At the r2SCAN ΔSCF level, an O atom (neighbours Ga at 1.85 Å (which has 4 O), Zn at 2.04 Å (5 O), In at 2.22 Å (5 O), Zn at 2.37 Å (5 O); 3.62 Å from the defect) at an O vacancy holding one H (charge -1; as H on metal; the missing O was bonded to 3 In and 1 Zn; nearest metals Zn at 1.7 Å, In at 2.0 Å, In at 2.3 Å, In at 2.3 Å and Zn at 3.0 Å) in a-InGaZnO4 (remark: not checked against measurements; a learned potential made the glass; it may ionize in a larger cell; metals trap two of the electrons, and in HSE06 such forms are almost never as stable as charge +1; without the cell's charged background, about 0.2 eV higher per unit of positive charge) shows a core-level O 1s binding-energy shift (relative to its element's mean in the defect-free film) of -0.57 eV.